First-principles data

1. Nb3Se2 (space group I4/mmm): r²SCAN+rVV10 volume per atom 19.6 Å3/atom
2. Sc4TiCo5 (space group P4/mmm): r2SCAN volume per atom 15.0 Å3/atom
3. Cu3Nb2O8 (space group P-1): r²SCAN+U volume per atom 11.5 Å3/atom
4. Co1 Li5 Mn2 Ni2 O10 (space group P1): r²SCAN+U volume per atom 8.5 Å3/atom
5. Ca3Ti2O7 (space group Cmc21): HSE06 volume per atom 11.8 Å3/atom
6. Al1 Ni2 Ti1 (space group Fm-3m): r2SCAN volume per atom 12.5 Å3/atom
7. Ca1 In5 Ni1 (space group P4/mmm): r2SCAN volume per atom 22.7 Å3/atom
8. C4 Si1 Ti6 (space group P63/mmc): r2SCAN volume per atom 12.0 Å3/atom
9. C1 Cr2 Si2 Y1 (space group P4/mmm): r2SCAN volume per atom 13.9 Å3/atom
10. Si1 Ti2 (space group P-62m): r2SCAN volume per atom 15.7 Å3/atom
11. Ta3BeB3 (space group Cmcm): r2SCAN volume per atom 10.8 Å3/atom
12. Mn3 Nb2 Os1 (space group P63/mmc): r²SCAN+rVV10 volume per atom 14.5 Å3/atom